{"formula": "tetragonal AgCd2GaO4", "sg": "I-42m, No. 121", "xc": "PBEsol", "V/N [Å³/atom]": 15}